- ScRhH [P4/mmm]: anisotropic Eliashberg theory in PBEsol Tc obtained by solving the anisotropic Eliashberg equations 0.0 K
- tetragonal WSi2 [I4/mmm]: anisotropic Eliashberg theory in PBEsol Tc obtained by solving the anisotropic Eliashberg equations 0.0 K
- ZrNb3 [P4/nmm]: anisotropic Eliashberg theory in PBEsol Tc obtained by solving the anisotropic Eliashberg equations 18.1 K; vs expt.: Nb0.75Zr0.25 (alloy, bcc, Im-3m): superconducting temperature = 10.6 K
- Ta2Nb [I4/mmm]: anisotropic Eliashberg theory in PBEsol Tc obtained by solving the anisotropic Eliashberg equations 9.0 K
- Zr2PdH2 [I4/mmm]: anisotropic Eliashberg theory in PBEsol Tc obtained by solving the anisotropic Eliashberg equations 2.5 K
- NbC [P6_3/mmc]: anisotropic Eliashberg theory in PBEsol Tc obtained by solving the anisotropic Eliashberg equations 10.5 K; vs expt.: NbC (Fm-3m): superconducting temperature = 10.3 K
- Nb3Be2B2 [Immm]: anisotropic Eliashberg theory in PBEsol Tc obtained by solving the anisotropic Eliashberg equations 0.0 K
- Nb3AuB4 [P-6m2]: anisotropic Eliashberg theory in PBEsol Tc obtained by solving the anisotropic Eliashberg equations 4.0 K
- TaNb2GaB4 [P-6m2]: anisotropic Eliashberg theory in PBEsol Tc obtained by solving the anisotropic Eliashberg equations 0.5 K
- TaRuRh2 [P4/mmm]: anisotropic Eliashberg theory in PBEsol Tc obtained by solving the anisotropic Eliashberg equations 0.6 K
- Ti2Rh [I4/mmm]: anisotropic Eliashberg theory in PBEsol Tc obtained by solving the anisotropic Eliashberg equations 0.0 K
- PdPt3 [P6_3/mmc]: anisotropic Eliashberg theory in PBEsol Tc obtained by solving the anisotropic Eliashberg equations 2.3 K